Calculated properties

Ga₄Al₂P₃As₃ [#156], Ge_P center (site 3 of 3), 1 in 9 by PBEsol+D3(BJ) -> substitutional energy 1.56 eV
berndtite (SnS₂) [#164], I_S center, under +1.6% of biaxial strain in the (0001) plane, 1 in 18 by PBE+D3(BJ) -> a-axis lattice constant 3.728 angstrom, length of lattice vector c 5.979 angstrom, ⟨d⟩ from the doped site to its 3 NNs 3.002 angstrom, relative change in mean atomic volume 4.615 %
In5P4As [Imm2], (100) surface, 8.5 Å film by PBE -> ionization potential 5.16 eV
HfTa₂C₃ [#71] by PBE -> a-axis lattice constant 3.200 angstrom, b-axis length 4.531 angstrom, length of lattice vector c 9.600 angstrom, density ρ 13.76 g/cm³, mean NN distance 2.251 angstrom, minimum atomic pair distance r_min 2.247 angstrom
AlBN₂ [#156], (11-20) slab, 4.3 Å film by PBE -> calculated E_gap 1.88 eV
PbGeSe₂ [#141] by LDA (remark: doubtful: the cell and its end members may not have kept one structure) -> mixing energy relative to PbSe and GeSe in the I4/mmm structure 50.97 meV per atom
bcc Fe [#229], (001) slab, 18.5 Å film by PBE -> surface energy σ 2.52 J/m2; vs lab value: Fe (bcc, Im-3m): mean surface energy = 2.1 J/m²
GaTe [#160], 2D form, 4 layers by r2SCAN+D3(BJ) (remark: doubtful: it includes the strain energy of another functional's geometry) -> cleaving energy 0.24 J/m2
wurtzite HgSe [P63mc], (11-20) surface, 6.5 Å film by HSE06 -> calculated direct band gap 1.831 eV; vs lab value: bulk HgSe (F-43m): band gap = 0.0 eV (zero-gap material)
GaAl₃PSb₂As [#6] by PET-MAD-S 1.6 (machine-learned potential) -> average volume per atom 25.3 Å^3/atom
SrMg₂CO [#156], (11-20) slab, 5.6 Å film by PBEsol -> surface energy σ 1.02 J/m2
AlGaB₄N₆ [#6], neutral V_N center (site 3 of 6), 24-atom cell by PBEsol -> net magnetic moment of the simulation cell (spin only) 1 μB, maximum local spin moment 0.163 μB
InAlN₂ [#156], neutral Cuᵢ center, 36-atom cell by PBEsol -> maximum displacement of a host atom from its unrelaxed position 0.154 angstrom
Fe3Co2Ni3 [Pm] by PBE -> mean density of states in a window of roughly ±0.4 eV centred on EF 1.016 states/eV per atom, spin polarization near the Fermi level -36.41 %, maximum local spin moment 2.489 μB
Tl2PdCl4 [P4/mmm], Zn substituting for Tl, 1 in 8 by PBEsol (remark: doubtful) -> calculated largest Eg near the Fermi energy 1.123 eV
CdZnSeTe [#160], Ag_Zn center, 1 in 7 by PBEsol -> a-axis lattice constant 4.284 angstrom, length of lattice vector c 21.14 angstrom, ⟨d⟩ from the doped site to its 4 NNs 2.667 angstrom, relative change in mean atomic volume 0.528 %
FeB-type MnB [Pnma] by LDA -> mean density of states in a window of roughly ±0.2 eV centred on EF 0.666 states/eV per atom, spin polarization near the Fermi level 29.56 %, maximum local spin moment 1.752 μB
Ge1 Sc2 Te4, Sc-site Hg in a sheet, substituted fraction x = 1/8 by PBEsol -> a-axis lattice constant 4.107 angstrom, z_max − z_min of the atomic positions 10.47 angstrom, ⟨d⟩ from the doped site to its 6 NNs 3.335 angstrom, change in the in-plane area per atom -0.092 %
ZnIn₂ [#140], Cd_Zn center, 25% Cd by PBEsol (remark: doubtful: the k-mesh, or the interpolation on it, may be too coarse) -> a-axis lattice constant 6.910 angstrom, length of lattice vector c 5.595 angstrom, ⟨d⟩ from the doped site to its 2 NNs 2.797 angstrom
CaSi, (001) surface slab, about 8 Å thick by WC -> mean density of states in a window of roughly ±0.2 eV centred on EF 0.495 states/eV per atom
SiGe [#51], neutral Ge_Si center, under -1.2% of biaxial strain in the (100) plane ({110} on the underlying cubic axes), 32-atom cell, Si-rich by LDA (remark: doubtful: it includes the strain energy of another functional's geometry) -> defect formation enthalpy ΔHf -0.05 eV
Pt₂PdNiSi₄ [#6], Fe_Ni center, 1 in 4 by RPBE -> mean density of states in a window of roughly ±0.4 eV centred on EF 0.286 states/eV per atom
AgCuAl₂ [#44] by PET-MAD-S 1.6 (machine-learned potential) -> average volume per atom 15.0 Å^3/atom
IrMoO₅ [#38], (010) slab, 5.9 Å film by PBE -> mean density of states in a window of roughly ±0.2 eV centred on EF 0.410 states/eV per atom